First-principles data

Q: What does DFT-HSE06 give for CsPbInBr<sub>6</sub> (P312, No. 149)?
A: The computed minimum vertical gap between the valence and conduction bands is 3.77 eV, the computed band-gap energy (incl. SOC) is 3.43 eV and the computed minimum vertical band gap in the presence of SOC is 3.68 eV.

Q: What does r²SCAN+rVV10 give for Pu<sub>2</sub>SeS<sub>2</sub> (Immm, No. 71)?
A: The size of the spin moment per plutonium atom with spin-orbit interaction included is 4.52 μB.

Task: estimate the DFT-r2SCAN result for Tb5Ge3C (P63/mcm).
Answer: interband contribution to ε<sub>2</sub> at 3 eV 11 and interband contribution to ε<sub>2</sub> at 5 eV 10

Q: What does DFT-r2SCAN give for cubic Ba2HfRuO6 (#225)?
A: The N(E<sub>F</sub>) with SOC is 0.27 per eV per atom.

Task: estimate the DFT-r2SCAN result for MgCrPd<sub>6</sub> (P4/mmm, No. 123).
Answer: plasma frequency 3.60 eV, Fermi velocity v<sub>F</sub> (rms) 2.66 ×10⁵ m/s, λ × ρ<sub>0</sub> 12.6 ×10⁻¹⁶ Ω m², lowest plasma frequency ω<sub>p</sub> 3.16 eV, maximum Drude plasma frequency 3.81 eV and resistivity–mean free path product along the best axis 11.7 ×10⁻¹⁶ Ω m²

Q: What does DFT-r2SCAN give for Na<sub>2</sub>AcPuO<sub>6</sub> (P2<sub>1</sub>/c, No. 14)?
A: The mean atomic volume is 14.9 Å^3/atom.

Q: What does DFT-r2SCAN give for Sr<sub>3</sub>Ru<sub>4</sub>Sn<sub>4</sub> (I-43m, No. 217)?
A: The plasma frequency is 2.10 eV, the Fermi velocity v<sub>F</sub> (rms) is 2.48 ×10⁵ m/s and the λ × ρ<sub>0</sub> is 29.0 ×10⁻¹⁶ Ω m².

Task: estimate the DFT-r2SCAN result for LaY<sub>4</sub>Au<sub>5</sub> (P4/mmm, No. 123).
Answer: plasma frequency 4.76 eV, Fermi velocity v<sub>F</sub> (rms) 6.01 ×10⁵ m/s, λ × ρ<sub>0</sub> 13.7 ×10⁻¹⁶ Ω m², lowest plasma frequency ω<sub>p</sub> 3.23 eV, maximum Drude plasma frequency 5.36 eV and resistivity–mean free path product along the best axis 11.0 ×10⁻¹⁶ Ω m²

Task: estimate the r²SCAN+rVV10 shifted to the HSE06 gap result for LiBaCeTe3 (Cmcm).
Answer: long-wavelength limit of the optical refractive index n<sub>∞</sub> 2.44, ε<sub>inf</sub> 5.96, index of refraction n for 589 nm light 2.61, long-wavelength refractive-index anisotropy 0.068, double refraction for 589 nm light 0.093 and E<sub>onset</sub> (direct absorption, α = 1/μm) 3.10 eV

Task: estimate the r²SCAN+rVV10 result for C<sub>10</sub>H<sub>14</sub>N<sub>2</sub>O<sub>8</sub>P<sub>2</sub>Zn<sub>2</sub> (P2<sub>1</sub>/c, No. 14).
Answer: elastic stiffness C11 24.0 GPa, elastic stiffness C12 18.2 GPa, elastic stiffness C13 13.6 GPa, elastic stiffness C22 31.7 GPa, elastic stiffness C23 21.1 GPa and elastic stiffness C33 59.4 GPa

Task: estimate the DFT-r2SCAN result for HfZr2Ir2In3 (Amm2).
Answer: computed band-gap energy (incl. SOC) 0.00 eV

Q: What does r²SCAN+rVV10 shifted to the HSE06 gap give for C<sub>14</sub>H<sub>18</sub>Br<sub>2</sub>HgN<sub>2</sub> (P-1, No. 2)?
A: The E<sub>onset</sub> (direct absorption, α = 1/μm) is 4.61 eV, the computed absorption edge offset above E<sub>g</sub> is 0.00 eV, the E<sub>onset</sub> (direct absorption, α = 10/μm) is 5.01 eV, the direct optical absorption coefficient α at λ = 589 nm is 0.00 per μm and the ideal PCE at 0.5 μm absorber thickness (direct transitions only) is 0.0 %.

Q: What does DFT-r2SCAN give for Ru<sub>2</sub>TiGa (P4/mmm, No. 123)?
A: The elastic stiffness C11 is 392 GPa, the elastic stiffness C12 is 140 GPa, the elastic stiffness C13 is 157 GPa, the elastic stiffness C33 is 378 GPa, the elastic stiffness C44 is 84.6 GPa and the elastic stiffness C66 is 121 GPa.

Q: What does r²SCAN+rVV10 give for C<sub>15</sub>H<sub>17</sub>NO<sub>3</sub> (P2<sub>1</sub>, No. 4)?
A: The electric field gradient V<sub>zz</sub> at N is -8.32 ×10²¹ V/m², the N-site field-gradient asymmetry parameter is 0.07, the absolute value of eQV_zz/h at the nitrogen nucleus is 4.11 MHz and the highest ν<sub>NQR</sub>(N) is 3.15 MHz.

Task: estimate the DFT-r2SCAN result for MgMnNi2C (P4/mmm).
Answer: ρλ along the worst axis 24.9 ×10⁻¹⁶ Ω m²

Task: estimate the DFT-r2SCAN result for Er5Tl3 (P63/mcm).
Answer: reflectivity at 450 nm 45 %, reflectivity at 550 nm 56 %, reflectivity at 633 nm 51 % and reflectivity at 650 nm 51 %

Q: What does r²SCAN+U give for KMgCrF<sub>6</sub> (P-31c, No. 163)?
A: The electric field gradient V<sub>zz</sub> at F is 7.17 ×10²¹ V/m² and the F-site field-gradient asymmetry parameter is 0.50.

Task: estimate the DFT-r2SCAN result for Mg2ZrPt5 (I4/mmm).
Answer: computed E<sub>gap</sub> 0.00 eV

Task: estimate the r²SCAN+rVV10 result for Ca2AsI (R-3m).
Answer: energy separation between the two highest valence bands 0.00 eV

Task: estimate the DFT-r2SCAN result for Mn<sub>3</sub>FePt<sub>12</sub> (P4/mmm, No. 123).
Answer: ρλ along the worst axis 10.9 ×10⁻¹⁶ Ω m² and spin polarisation of the current 25 %

Task: estimate the r²SCAN+U shifted to the HSE06 gap result for Na<sub>3</sub>Co(AsO<sub>4</sub>)(CO<sub>3</sub>) (P2<sub>1</sub>, No. 4).
Answer: E<sub>onset</sub> (direct absorption, α = 1/μm) 4.61 eV, computed absorption edge offset above E<sub>g</sub> 0.05 eV, E<sub>onset</sub> (direct absorption, α = 10/μm) 6.14 eV, direct optical absorption coefficient α at λ = 589 nm 0.00 per μm and ideal PCE at 0.5 μm absorber thickness (direct transitions only) 0.0 %

Task: estimate the DFT-r2SCAN result for Tb2Mn3Cu9P7 (P-6).
Answer: density of states at the Fermi level 0.082 per eV per atom

Q: What does DFT-r2SCAN give for CaMgO<sub>2</sub> (Pnma, No. 62)?
A: The electric field gradient V<sub>zz</sub> at Ca is 1.62 ×10²¹ V/m², the Ca-site field-gradient asymmetry parameter is 0.45, the absolute value of eQV_zz/h at the calcium nucleus is 1.60 MHz, the highest ν<sub>NQR</sub>(Ca) is 0.335 MHz, the electric field gradient V<sub>zz</sub> at Mg is -1.02 ×10²¹ V/m² and the Mg-site field-gradient asymmetry parameter is 0.74.

Q: What does DFT-r2SCAN give for PdCu<sub>6</sub>Zn (P-6m2, No. 187)?
A: The volume-specific absorption cross-section σ<sub>abs</sub>/V of a small sphere in H₂O (400–700 nm) is 21 μm²/μm³ and the volume-specific absorption cross-section σ<sub>abs</sub>/V of a small sphere in H₂O (700–1350 nm) is 3.7 μm²/μm³.